Calculated properties

- CaYAgCu [F-43m], Zn atom occupying an Ag lattice site (Zn_Ag), 1 out of 8: r²SCAN+rVV10+SOC density of states N(E) averaged over approximately EF ± 0.4 eV 0.660 states/eV per atom
- Hf3Zr3ZnBi2 [P31m], neutral Hf on the Bi site (Hf_Bi), 27 atoms per supercell: optB88-vdW density of states N(E) averaged over approximately EF ± 0.4 eV 0.776 states/eV per atom
- Y6NiSb2 [P-62m]: PBEsol density of states N(E) averaged over approximately EF ± 0.4 eV 1.217 states/eV per atom, degree of spin polarisation around EF 0.32 %, highest spin magnetic moment among all atomic sites 0.063 μB
- TaCr2 [Fd-3m], Mo substituting for Ta, 25% Mo: MS2 density of states N(E) averaged over approximately EF ± 0.4 eV 1.055 states/eV per atom
- MgNiH3 [Pm-3m]: PBEsol density of states N(E) averaged over approximately EF ± 0.4 eV 0.123 states/eV per atom
- MnAl [Pm-3m], Pt atom occupying an Al lattice site (Pt_Al), 1 out of 16: PBEsol density of states N(E) averaged over approximately EF ± 0.4 eV 1.044 states/eV per atom, degree of spin polarisation around EF -64.97 %, net spin magnetization integrated over the cell 30.38 μB, highest spin magnetic moment among all atomic sites 1.886 μB
- Sr2RuCoO6 [C2/m]: r²SCAN+rVV10 density of states N(E) averaged over approximately EF ± 0.4 eV 0.390 states/eV per atom, degree of spin polarisation around EF 9.22 %, highest spin magnetic moment among all atomic sites 3.006 μB
- ordered GaP0.25Sb0.75 [R3m]: PBEsol density of states N(E) averaged over approximately EF ± 0.4 eV 0.060 states/eV per atom